Simulation summary

| formula | symmetry | system | functional | remark | result |
|---|---|---|---|---|---|
| rhombohedral GaHf<sub>2</sub>C | R-3m | - | SCAN+rVV10 | - | volume 15.7 A^3/atom |
| ZnGeSb | P-3m1 | - | hybrid DFT (HSE06) | - | volume 27.4 A^3/atom |
| orthorhombic HgGePAs | I2<sub>1</sub>2<sub>1</sub>2<sub>1</sub> | - | DFT (PBEsol) | - | compression modulus 67 GPa |
| orthorhombic ScSbO<sub>4</sub> | Cmmm | -0.8% uniaxial strain along [010] | DFT (PBEsol) | - | theoretical minimum direct energy gap 1.524 eV |
| Hg3Zn2Te5 | I-4m2 | +2.4% uniaxial strain along [001] | BEEF-vdW | doubtful: the differences between the cells may be largely numerical noise or rounding; without LO-TO splitting | highest-frequency Γ mode without LO–TO splitting 168 cm-1 |
| monoclinic PbCuSr<sub>2</sub>Te<sub>4</sub> | P2/m | - | DFT (PBEsol) | - | heat of formation -0.74 eV per atom |
| MgHg3ZnTe5 | R3m | at 4.5 GPa | HISS | - | volume 30.5 A^3/atom |
| Pt2Ni2Cu3Ru | Fmmm | - | DFT (PBEsol) | - | heat of formation 0.03 eV per atom |
| tetragonal ordered Mg<sub>0.4</sub>Zn<sub>0.6</sub>Te | I-4m2 | +0.75% uniaxial strain along [110] | DFT (LDA) | - | strain energy 0.164 meV atom⁻¹; uniaxial stress (tension positive) 0.236 GPa |
| LaCuAl2Ga | I4mm | +1.5% biaxial strain in the (001) plane | rMS-RPBEl | - | theoretical band-gap energy 0.00 eV |
| tetragonal ordered Cd<sub>0.6</sub>Hg<sub>0.4</sub>Te | I-4m2 | - | DFT (PBEsol) | - | lowest zone-center optical phonon frequency (negative if imaginary) 21.22 cm-1 |
| orthorhombic W<sub>3</sub>Nb | Immm | - | SevenNet-0 (machine-learned potential) | - | isotropic shear modulus μ (Hill approximation) 51.49 GPa; E<sub>Hill</sub> 146.0 GPa; ν<sub>VRH</sub> 0.418; polycrystalline longitudinal elastic wave velocity v<sub>l</sub> 4.760 km s⁻¹; aggregate shear-wave velocity V<sub>S</sub> 1.788 km s⁻¹; elastic Debye temperature θ<sub>D</sub> 236.8 K |
| orthorhombic Al<sub>2</sub>GaInSb<sub>4</sub> | Amm2 | - | PET-MAD-S 1.6 (machine-learned potential) | - | isotropic shear modulus μ (Hill approximation) 24.10 GPa; E<sub>Hill</sub> 61.78 GPa; ν<sub>VRH</sub> 0.282; empirically estimated Vickers hardness 3.638 GPa; polycrystalline longitudinal elastic wave velocity v<sub>l</sub> 4.022 km s⁻¹; aggregate shear-wave velocity V<sub>S</sub> 2.216 km s⁻¹ |
| orthorhombic TiSc<sub>2</sub>S<sub>4</sub> | Cmmm | - | MACE-MPA-0 (machine-learned potential) | - | compression modulus 74 GPa |
| tetragonal PtMn<sub>3</sub>C | P-4m2 | - | hybrid DFT (HSE06) | doubtful | average DOS within approximately ±0.4 eV of the Fermi level 0.291 states/eV per atom; highest spin moment of any atom 3.762 μB |
| trigonal SnSi<sub>5</sub>C<sub>6</sub> | P3m1 | - | DFT (PBEsol) | - | volume 11.2 A^3/atom |